First-principles data

| formula | case | method | remark | shortest Ru–C bond length [Å] | max. Ru-C bond distance [Å] | minimum adsorbate–substrate bond length d(Ru–Ta) [Å] | maximum bond length r_max(Ru–Ta_surf) [Å] | vertical distance above the highest heavy atom of the adsorbate-free surface [Å] |
|---|---|---|---|---|---|---|---|---|
| Ta(110) (clean surface) | Ru atom (in C14H17Ru; bonded to 7 C, and to 3 Ta of the surface) of reacted Ru(EtCp)2 (split into C14H17Ru (on Ta) and H (on Ta)), coverage 0.81 × 10¹⁴ cm⁻² | r2SCAN+rVV10 | other products may be lower | 2.21 | 2.50 | 2.65 | 2.99 | 2.2 |